r2SCANh gives ferroelastic lead phosphate an energy to give off solid PbO of 0.79 eV per formula unit of PbO.

DFT-r2SCAN gives CsLiFeCrV2O9 (P21/m) a gain of a spin spiral over the lowest collinear order of 0.0 meV per magnetic atom, a share of a twist's cost that competing couplings take away of 70 %, an angle from collinear of the spiral's nearest spins that turn of 0.00 ° and a twist of the spin spiral of 0 ° per nm.

DFT-r2SCAN predicts that AsCa₄Ga₅ (P3m1, no. 156) has an energy of formation of -0.77 eV per atom.

DFT-r2SCAN predicts that Co4Ge5 (P-4c2) (no spin) has a density of 8.07 g/cm³, a cohesive energy of 4.28 eV/atom and a states at Fermi level of 0.082 per eV per atom.

AFQMC on cohesion (with the RPA's size correction) predicts that As₂Ga₂O₇Sr (R32, no. 155) has a cohesive energy by AFQMC of 4.77 eV per atom and a share of the cohesive energy that comes from correlation of 42 %.

r2SCAN+U predicts that AlInNi₂O₅ (C2/m, no. 12) has an energy of formation of -1.99 eV per atom.

DFT-r2SCAN gives CuTaO3 (C2/m) an energy of formation of -2.23 eV per atom.

DFT-r2SCAN gives CTi₄ (R3̄m, no. 166) (NSP calculation) a density of 4.52 g/cm³, a cohesive energy of 5.69 eV/atom and a states at Fermi level of 0.719 per eV per atom.

DFT-r2SCAN predicts that Ba2Au(PO4)2 (C2/m) has a volume of 16.7 Å³ per atom.

r2SCAN+rVV10 gives VSbF8 (P-1) a density of 3.95 g/cm³, an energy above competing phases of 16 meV/atom and a cohesive energy of 4.28 eV/atom.

DFT-r2SCAN gives AlFe₂Si (P2₁, no. 4) a volume of 11.9 Å³ per atom.

DFT-r2SCAN predicts that Ba₂HfOS₃ (P4/nmm, no. 129) has a calculated least direct gap of 1.49 eV.

DFT-HSE06 predicts that AlPO2S2 (P42/m) has a calculated least direct gap of 4.49 eV.

DFT-r2SCAN gives Al₇Li₇Si₈V (F4̄3m, no. 216) a largest atomic moment of 1.86 μB, a magnetisation of 0.00 T, a size of the spin polarisation at Fermi level of 0.00 % and a lead of parallel spins over the best other order of -10 meV per magnetic atom.

DFT-r2SCAN predicts that Y3N (I4/mmm) has a net moment of 0.00 μB per atom.

r2SCAN+rVV10 gives α-gallium oxide (R3̄c, no. 167) an energy of formation of -2.14 eV per atom. As measured, Ga2O3 (C2/m) has a formation enthalpy of -255.8 kcal/mol (298 K, combustion).

AFQMC on cohesion (with the RPA's size correction) predicts that BiGeO₆Sb (P312, no. 149) has a cohesive energy by AFQMC of 4.50 eV per atom and a share of the cohesive energy that comes from correlation of 54 %.

DFT-r2SCAN predicts that BC₂NaO₆ (C2, no. 5) has a net moment of 0.00 μB per atom.

r2SCAN+rVV10 predicts that LaSbSc (I4/mmm, no. 139) (NSP calculation) has a shear modulus of 35.3 GPa and a Young's modulus of 90.3 GPa.

DFT-r2SCAN predicts that orthorhombic calcium titanate has a calculated band gap of 2.83 eV. Measurements on CaTiO3 (Pnma) find a band gap of 3.5 eV (approximate value).

DFT-r2SCAN gives BaCaSi (101̄0) (P6̄2m, no. 189) a surface energy of 0.66 J/m².

DFT-r2SCAN predicts that MnGaB (Pmmm) has a net moment of 0.00 μB per atom.

DFT-r2SCAN gives AgIr (P4/nmm, no. 129) a volume of 15.7 Å³ per atom.

r2SCAN+rVV10 gives HfLaNbO₅ (Pca2₁, no. 29) a density of 7.56 g/cm³, an energy above competing phases of 43 meV/atom and a cohesive energy of 7.48 eV/atom.

r2SCAN+rVV10 gives Co2RuSb4 (C2/m) a volume of 19.1 Å³ per atom.

r2SCAN+rVV10 gives F₄Ga₂Te (Cmcm, no. 63) a net moment of 0.00 μB per atom.

r2SCAN+rVV10 gives SnMoO3 (P21/c) a volume of 14.2 Å³ per atom.

r2SCAN+U gives B₂O₈Si₂V (P3̄, no. 147) a calculated least direct gap of 3.81 eV.

DFT-r2SCAN predicts that Pu5AgHg2 (P2/m) (remark: the magnetic order is undecided) has a largest atomic moment of 5.34 μB, a magnetisation of 0.00 T, a size of the spin polarisation at Fermi level of 0.00 % and a lead of parallel spins over the best other order of -1 meV per magnetic atom.

DFT-PBEsol predicts that As₂Be₂O₇ (Cmmm, no. 65) has a net moment of 0.00 μB per atom.

r2SCAN+rVV10 predicts that OsPdS₃ (P1̄, no. 2) has an energy of formation of -0.42 eV per atom.

DFT-r2SCAN predicts that TiFeCoGe (F-43m) has a largest atomic moment of 1.45 μB, a magnetisation of 0.00 T, a size of the spin polarisation at Fermi level of 0.00 % and a lead of parallel spins over the best other order of -64 meV per magnetic atom.